First-principles data

Task: estimate the r2SCAN+SOC result for Ag substituting for Pd (5-fold site) in InLa₂Pd₃Si₄ (space group P4̄m2, No. 115) (1 in 12).
Answer: density of states within about 0.4 eV of the Fermi level 0.316 states/eV per atom

Task: estimate the v2-sregTM result for I substituting for Te (4-fold site) in Pd₃Te₄ (space group C2/m, No. 12) (1 in 16).
Answer: density of states within about 0.4 eV of the Fermi level 0.537 states/eV per atom

Task: estimate the r2SCAN+rVV10 result for Zn substituting for Al (site 3 of 3) in Ag₄Al₅Ca₂ (space group Fmmm, No. 69) (1 in 15).
Answer: density of states within about 0.4 eV of the Fermi level 0.296 states/eV per atom

Q: What does HSE06 hybrid DFT give for Ni substituting for Co (12-fold site) in Co₇Ge₃Si₃Ti₄ (space group R3m, No. 160) (1 in 14) (remark: doubtful: the cells may differ in a second way, such as a distortion that only some of them made, so their differences needn't come from the stated change)?
A: The density of states within about 0.4 eV of the Fermi level is 0.471 states/eV per atom.

Q: What does DFT (PBEsol) give for Ga substituting for Si in Si4Sn3Ge (space group P-43m) (6.25% Ga)?
A: The density of states within about 0.4 eV of the Fermi level is 0.166 states/eV per atom.

Q: What does rev-vdW-DF2 give for Pt substituting for Rh (next to 8 Hf and 6 Rh) in Hf₄MnRh₃ (space group P4/mmm, No. 123) (1 in 12)?
A: The density of states within about 0.4 eV of the Fermi level is 0.716 states/eV per atom.

Q: What does HSE06+D3(BJ) give for P substituting for Te in S₂TaTe₂W (space group P6̄m2, No. 187) (1 in 8)?
A: The density of states within about 0.4 eV of the Fermi level is 0.360 states/eV per atom.

Q: What does DFT (PBEsol) give for As substituting for N in delta-WN (space group P-6m2) (1 in 18)?
A: The density of states within about 0.4 eV of the Fermi level is 0.492 states/eV per atom.

Task: estimate the HSE06 hybrid DFT result for Ca4Ag3Ge (space group R-3m).
Answer: density of states within about 0.4 eV of the Fermi level 0.370 states/eV per atom

Task: estimate the r2SCAN+D3(BJ) result for Nb3W5 (space group Im-3m).
Answer: density of states within about 0.4 eV of the Fermi level 0.499 states/eV per atom

Q: What does HSE06 hybrid DFT give for neutral N in an interstitial position in NbTiZn₂ (space group P4/mmm, No. 123) (32-atom cell)?
A: The density of states within about 0.4 eV of the Fermi level is 0.438 states/eV per atom.

Q: What does DFT-LDA give for HfV (space group Pm3̄m, No. 221)?
A: The density of states within about 0.4 eV of the Fermi level is 2.147 states/eV per atom, the spin polarisation near the Fermi level is -4.65 % and the largest spin moment on one atom is 0.709 μB.

Task: estimate the HSE06 hybrid DFT result for Nb substituting for Ta in Co₅RuTa₂ (space group Cmmm, No. 65) (1 in 8).
Answer: density of states within about 0.4 eV of the Fermi level 0.329 states/eV per atom

Q: What does AM05 give for a neutral Au antisite on the Zn site in Au₂Mg₃Zn₂ (space group Cmmm, No. 65) (28-atom cell) (remark: doubtful)?
A: The density of states within about 0.4 eV of the Fermi level is 0.272 states/eV per atom.

Q: What does AM05 give for BaCuLa₂ (space group P3̄m1, No. 164)?
A: The density of states within about 0.4 eV of the Fermi level is 1.687 states/eV per atom.

Q: What does HSE06 hybrid DFT give for SrAuP (space group I-4m2)?
A: The density of states within about 0.4 eV of the Fermi level is 0.114 states/eV per atom.

Task: estimate the r2SCAN meta-GGA result for GaNb₄Se₂Te₆ (space group Imm2, No. 44).
Answer: density of states within about 0.4 eV of the Fermi level 0.410 states/eV per atom

Task: estimate the r2SCAN meta-GGA result for Ru3Co4Cu (space group Cm).
Answer: density of states within about 0.4 eV of the Fermi level 0.947 states/eV per atom, spin polarisation near the Fermi level -24.82 % and largest spin moment on one atom 1.928 μB

Task: estimate the SOGGA11 result for Cd substituting for Al in AlPt₅Si (space group P4/mmm, No. 123) (1 in 4).
Answer: density of states within about 0.4 eV of the Fermi level 0.489 states/eV per atom

Q: What does HSE06 hybrid DFT give for a neutral Pt antisite on the Si site in GaPtSi (space group P4/nmm, No. 129) (24-atom cell)?
A: The density of states within about 0.4 eV of the Fermi level is 0.302 states/eV per atom.

Q: What does BLYP give for CoIr₂Ru (space group I4̄m2, No. 119)?
A: The density of states within about 0.4 eV of the Fermi level is 1.245 states/eV per atom.

Task: estimate the vdW-DF-cx result for the neutral S self-interstitial in AsCoS (space group Pmn2₁, No. 31) (24-atom cell).
Answer: density of states within about 0.4 eV of the Fermi level 0.356 states/eV per atom, spin polarisation near the Fermi level -4.10 %, net spin moment of the cell 0.632 μB and largest spin moment on one atom 0.420 μB

Q: What does HSE06 hybrid DFT give for a neutral Sc monovacancy in LaScZn₂ (space group P4/mmm, No. 123) (32-atom cell)?
A: The density of states within about 0.4 eV of the Fermi level is 0.742 states/eV per atom.

Q: What does SG4 give for AsB₁₀N₈P (space group C222, No. 21)?
A: The density of states within about 0.4 eV of the Fermi level is 0.046 states/eV per atom and the energy of mixing from B5N4P and B5N4As in the I-4m2 structure is 1.427 meV/atom.

Q: What does HSE06 hybrid DFT give for ordered PdTe₀.₅Se₁.₅ (space group Pc, No. 7)?
A: The density of states within about 0.4 eV of the Fermi level is 0.448 states/eV per atom.

Q: What does WC give for L12 AlCu₃ (space group Pm3̄m, No. 221)?
A: The density of states within about 0.4 eV of the Fermi level is 0.301 states/eV per atom.

Q: What does r2SCAN meta-GGA give for Cr₆FeMn (space group P4/mmm, No. 123) (remark: doubtful)?
A: The density of states within about 0.4 eV of the Fermi level is 0.765 states/eV per atom, the spin polarisation near the Fermi level is 14.89 % and the largest spin moment on one atom is 3.438 μB.

Task: estimate the r2SCAN+rVV10 result for Sb substituting for Se (site 6 of 8) in ordered Hf₀.₅Zr₀.₅TaSe₄ (space group Cm, No. 8) (1 in 16).
Answer: density of states within about 0.4 eV of the Fermi level 0.358 states/eV per atom

Q: What does r2SCAN meta-GGA give for neutral C in an interstitial position in N₅NbZr₄ (space group R3̄m, No. 166) (30-atom cell)?
A: The density of states within about 0.4 eV of the Fermi level is 0.292 states/eV per atom.

Task: estimate the DFT (PBEsol) result for a neutral C monovacancy (next to 2 Ta, 2 V and 2 W) in C₈Ta₅VW₂ (space group Cm, No. 8) (48-atom cell).
Answer: density of states within about 0.4 eV of the Fermi level 0.393 states/eV per atom

Task: estimate the HSE06 hybrid DFT result for SnTe₈Zr₃ (space group P6₃mc, No. 186).
Answer: density of states within about 0.4 eV of the Fermi level 0.291 states/eV per atom

Task: estimate the HISS result for a neutral La monovacancy in Al₂CLaMn₂ (space group P4/mmm, No. 123) (24-atom cell).
Answer: density of states within about 0.4 eV of the Fermi level 0.332 states/eV per atom, spin polarisation near the Fermi level -19.80 % and largest spin moment on one atom 3.277 μB